According to r²SCAN+rVV10//rev-vdW-DF2, Ir(hfac)(CO)2 adsorbed on Ir(211) precovered with 2.2 Si per nm² (1.82 nm² cell, hfac: hexafluoroacetylacetonate) (remark: the same calculation in rev-vdW-DF2 missed its lab check on clean surfaces; an adsorbed state may be short-lived; it binds differently on the clean surface) has a change in adsorption energy relative to the clean surface (positive = weaker binding) of 0.84 eV.
According to RPBE//rev-vdW-DF2, SiH₂I₂/Si-terminated TaSi₂(101̄2) with an F precoverage of 15.7 nm⁻² (simulation cell of 1.53 nm² in the surface plane) (remark: the same calculation in rev-vdW-DF2 missed its lab check on clean surfaces; the surface itself rearranges; it may split as it lands; an adsorbed state may be short-lived; the layer has a lower arrangement that the search missed; the search may have missed a lower arrangement of the layer; may include a further rebuilding of the surface; it binds differently on the clean surface) has a change in adsorption energy relative to the clean surface (positive = weaker binding) of 0.18 eV.